DFT results

According to HSE, the S_O–Ag_Zn complex in wurtzite ZnO (charge 0, spin 1/2, about C3v symmetry, nucleus: Zn with 3 O at 1.95 to 1.96 Å and 1 S at 2.27 Å, 3.78 Å from the atom with the most spin, mean of 3 alike) (remark: the isotropic part lacks core polarization) has a principal component of A(⁶⁷Zn) with the smallest absolute value of -2.92 MHz, a principal component of A(⁶⁷Zn) with the second-largest absolute value of -3.93 MHz and a principal component of A(⁶⁷Zn) with the largest absolute value of -5.40 MHz.
According to HSE, the Zn_Al–Ge_Al complex in alpha-Al2O3 (charge +1, spin 1/2, about C1 symmetry, nucleus: Zn with 6 O at 1.92 to 2.18 Å, part of the defect, 2.08 Å from the atom with the most spin) (remark: the isotropic part lacks core polarization) has a principal component of A(⁶⁷Zn) with the smallest absolute value of -52.0 MHz, a principal component of A(⁶⁷Zn) with the second-largest absolute value of -53.6 MHz and a principal component of A(⁶⁷Zn) with the largest absolute value of -109 MHz.
According to HSE, Hf on In's site next to Zn on Ga's site in InGaZnO4 (P2/m) (Ga and Zn ordered in rows, charge +1, spin 1/2, on the In site with 6 O at a mean 2.19 Å, about Cs symmetry, nucleus: Zn with 4 O at 1.96 to 1.99 Å, part of the defect, 2.64 Å from the atom with the most spin) (remark: the isotropic part lacks core polarization) has a principal component of A(⁶⁷Zn) with the smallest absolute value of -9.79 MHz, a principal component of A(⁶⁷Zn) with the second-largest absolute value of -13.1 MHz and a principal component of A(⁶⁷Zn) with the largest absolute value of -13.4 MHz.
According to HSE, Zn on Si's site in zinc-blende SiGe (F-43m) (an ordered alloy, charge -1, spin 1/2, about Cs symmetry, nucleus: Zn with 4 Ge at 2.38 to 2.50 Å, part of the defect, 2.5 Å from the atom with the most spin) (remark: probably depends on the cell's size; the isotropic part lacks core polarization) has a principal component of A(⁶⁷Zn) with the smallest absolute value of 3.60 MHz, a principal component of A(⁶⁷Zn) with the second-largest absolute value of -19.5 MHz and a principal component of A(⁶⁷Zn) with the largest absolute value of -20.0 MHz.